- the reaction SiH3OC(CH3)(CHC(CH3)(O))* → SiH2OC(CH3)(CHC(CH3)(O))* + H* on Pt(111): harmonic transition-state theory on rev-vdW-DF2 (remark: this method missed its lab check on barriers; a lower, chelated state may have been missed; it probably has a faster way to split; the saddle is mainly another motion than the bond's breaking) log10 of the forward rate constant in s⁻¹ (200 °C) 12.3, log10 of the forward rate constant in s⁻¹ (300 °C) 12.3, log10 of the forward rate constant in s⁻¹ (400 °C) 12.3
- SiMe3(NEt2) adsorbed on amorphous SiO2 with 4.1 OH per nm², coverage 0.69 per nm², reacted: SiC7H20N (with H from the surface, unbound): rev-vdW-DF2//r2SCAN+rVV10 (remark: the same calculation in r2SCAN+rVV10 missed its lab check; one small patch, and a learned potential made the glass; the surface is metastable, as it has a lower form; other products may be lower) reactive adsorption energy from the gas (negative if exothermic) -1.09 eV
- N<sub>2</sub>H<sub>4</sub>* → NH<sub>2</sub>NH* + H* on Cp-precovered Mo(110) (1.7 Cp/nm²), 1.75 nm² surface supercell: harmonic transition-state theory on rev-vdW-DF2 (remark: this method missed its lab check on clean surfaces' barriers; any barrier to entering the layer is left out) log10 of the reaction probability per collision from the gas (300 °C, if the layer doesn't block it) 0.0
- amorphous InGaZnO4 of low density (4.75 g/cm³), O atom (bonded to 3 In and 1 Zn; 3.77 Å from the defect) at interstitial H (charge -1; as H on metal; nearest metals In at 1.9 Å, In at 2.1 Å, In at 2.8 Å, In at 2.8 Å and Zn at 2.9 Å): r²SCAN (remark: such values missed their lab check; a learned potential made the glass; the structure isn't a minimum in HSE06; usually not the lowest form at this charge) quadrupole coupling C_Q of ¹⁷O 1.50 MHz, field-gradient asymmetry η 0.18
- hydroxylated m-HfO<sub>2</sub>(-111) surface (OH coverage: 2.3 nm⁻² terminal, 2.3 nm⁻² bridging), band of the O-H stretch of hydrogen-bonded OH bonded to two Hf (3 modes per cell), 1.3 nm² supercell: r2SCAN+rVV10 (remark: such values missed their lab check in r2SCAN+rVV10; rough for a hydrogen-bonded group) anharmonic wavenumber (Morse estimate) 2811 cm-1
- TiCl<sub>4</sub> on the bare (111) surface of bixbyite Y<sub>2</sub>O<sub>3</sub>, not dissociated, surface concentration 0.52E14 cm-2: RPBE-D3//r2SCAN+rVV10 (remark: not checked against measurements; at best metastable, as a reacted form is lower in r2SCAN+rVV10) adsorption energy (negative if bound) -3.16 eV
- dissociative electron attachment to gas-phase GeH<sub>4</sub> yielding H⁻ and GeH<sub>3</sub>: ωB97M-V//ωB97X-D3(BJ) (remark: not checked against measurements) thermochemical threshold energy at 0 K 2.79 eV
- CoSi<sub>2</sub> (cobalt disilicide), non-close-packed step running along [11-2] on the (111) surface, fluorite structure, unreconstructed, terrace ending in a whole Si-Co-Si layer, one layer high, from the vicinal (375) surface with terraces 9.4 Å wide, third lowest-energy edge termination in PBEsol at midway chemical potentials, whose least coordinated atom is Co with 4 neighbours, with 1 fewer Si atom per period than the crystal and its terraces would have, mean over the Co atoms with 7 neighbours within 2.76 Å: GGA-PBEsol outward displacement from the bulk site (normal to the vicinal surface) 0.04 Å, mean change in its bond lengths from the bulk -0.3 %, centre of its occupied d states (relative to the Fermi level) -2.18 eV
- interstitial B at the coincidence interface of Al3Sc(111) with N-terminated TiN(111), one solute atom per 0.87 nm², matched at 1:4 surface cells, rotated by 0°, TiN strained by -3.4% and -3.4%: RPBE (remark: not checked against measurements; an idealized interface, with no sites tried inside the TiN) segregation energy from an interstitial site in bulk Al3Sc (negative if bound) (most stable site) 0.13 eV
- gas-phase ion-pair formation e⁻ + nPr → C2H5⁺ + CH2⁻ + e⁻, parent molecule: propyl radical: r2SCAN-D4//ωB97X-D3(BJ) (remark: not checked against measurements) thermochemical threshold energy at 0 K 11.69 eV
- SiH3OC(CH3)(CHC(CH3)(O)) adsorbed on Ni(111): r2SCAN+rVV10//rev-vdW-DF2 (remark: the same calculation in rev-vdW-DF2 missed its lab check on binding energies; a lower, chelated state may have been missed; some starts fell apart, so it may be short-lived) harmonic free energy of adsorption at 10 Pa (200 °C) 0.33 eV, harmonic free energy of adsorption at 10 Pa (300 °C) 0.59 eV, harmonic free energy of adsorption at 10 Pa (400 °C) 0.86 eV
- 180° domain wall on the (11-20) plane in wurtzite AgI, inversion domain boundary of armchair type, -3% equibiaxial strain ⊥ c: r2SCAN+rVV10 (remark: not checked against measurements; the cell's two walls may interact; a lower form on the path isn't counted) wall energy -2.2 mJ/m², barrier for the whole wall to move one step 37.2 mJ/m², field that removes the barrier for the whole wall to move at 0 K 33 MV/cm
- HfO<sub>2</sub>/Ge(001) stack, interface 2, the lower (001) face of Ge against HfO2: HSE (remark: one small model of the interface; this method missed its lab check) valence band offset (VBM of Ge less that of amorphous HfO2) 1.79 eV, conduction band offset (CBM of amorphous HfO2 less that of Ge) 3.10 eV
- the gas-phase dissociative ionization e⁻ + InCl2(OEt) → InCl2 + OEt⁺ (rearranged) + 2 e⁻: CCSD(T)//ωB97X-D3(BJ) (remark: not checked against measurements) thermochemical threshold energy at 0 K 9.35 eV
- NiAl (nickel monoaluminide) [Pm-3m, no. 221], nitrogen-oxygen complex with each atom occupying its own nickel vacancy in an off-centre position, CsCl-type structure, 108-site supercell: PBEsol on rescaled r2SCAN geometries (remark: not checked against measurements; may include binding to the vacancies beside the guests; the two sharing one site, which wasn't tried, may be lower; the interaction reaches far, so further shells and periodic images may matter) binding energy (of the most stable configuration found, positive if they attract) 1.249 eV
- one Ta atom on free-standing monolayer 1T-ZrS2 with two S vacancies, one in each face and as close as they can be: HSE06+rVV10 on r2SCAN+rVV10 geometries (remark: the same calculation in r2SCAN+rVV10 missed its lab check; includes a lasting relaxation of the sheet; the empty opening is metastable) energy relative to the free atom (at the transition state for passing through) -4.96 eV, energy relative to an adatom on the pristine sheet (at the transition state for passing through) 0.71 eV